Computed values

Mg₂AgGaS₄ in I4̄2m, (100) face, 5.7 Å thick layer by r2SCAN -> mean NN distance 2.279 Å, height difference between the highest and lowest nuclei in the film 5.929 Å, shortest nearest-neighbor distance 2.178 Å
Cs₂NbSeCl₅ in I4mm, (100) face, 10.9 Å thick layer by GAM -> electron affinity 4.62 eV
B20 nickel monosilicide in P2₁3 by r²SCAN+rVV10 -> calculated band-gap energy 0.00 eV; vs experiment: NiSi (Pnma): band gap = 0 eV (metallic, no gap)
sodium tetrachlorogallate in P2₁2₁2₁ by PBEsol -> formation energy from the elements -1.44 eV atom⁻¹
NaSmTe2 in R-3m by HISS -> maximum local spin moment 5.074 Bohr magnetons
ilmenite-type calcium tin oxide, Bi_Sn, site fraction 1/8 by HSE06 -> calculated HOMO-LUMO gap 1.123 eV, total spin magnetic moment of the cell 1 Bohr magnetons, maximum local spin moment 0.166 Bohr magnetons
BaY₃Ru in P6₃/mmc, neutral V_Ba, 30-atom supercell by r2SCAN -> electronic density of states near the Fermi level (within about 0.4 eV) 0.957 states/eV per atom
La₃Rh₉B₂Ge in P3̄m1, neutral V_B, 30-atom supercell by r²SCAN+rVV10+SOC -> electronic density of states near the Fermi level (within about 0.4 eV) 0.705 states/eV per atom
Pt₉Sn₂Bi in P4/mmm, neutral Sn_Pt (site 3 of 4), 24-atom supercell by HSE06 -> electronic density of states near the Fermi level (within about 0.4 eV) 0.478 states/eV per atom
Zr₂TaRh in P4/mmm, neutral Zr_Ta, 32-atom cell, chemical potentials of the pure elements by HSE06 (remark: doubtful: it includes the strain energy of another functional's geometry) -> defect formation enthalpy ΔHf 0.06 eV
Sn2Ge3SiC2 in Pm by PET-OMat-S (machine-learned potential) -> formation energy from the elements 0.55 eV atom⁻¹
Cd2HgZn3Se6 in P3m1, neutral H interstitial, 36-atom cell by r²SCAN+rVV10 (remark: doubtful: the moment doesn't fit the electron count, so bands are partly filled on this k-mesh) -> total spin magnetic moment of the cell 0.778 Bohr magnetons, maximum local spin moment 0.124 Bohr magnetons
HfP₂O₆F₂ in P3̄m1 by rev-vdW-DF2 (remark: doubtful) -> mh* (harmonic average over directions) 2.194 m_e
LaTa2Ru3 in P4/mmm, (110) surface, 4.4 Å film by PBEsol -> E_surf 1.95 J m-2
zircon-type holmium orthophosphate, (110) face, 9.8 Å thick layer by PBEsol -> E_vac − E_VBM 6.63 eV
CuGePSe in R3m, (112̄0) face, 17.3 Å thick layer by OFR2 (remark: doubtful: it includes the strain energy of another functional's geometry) -> E_surf 0.58 J m-2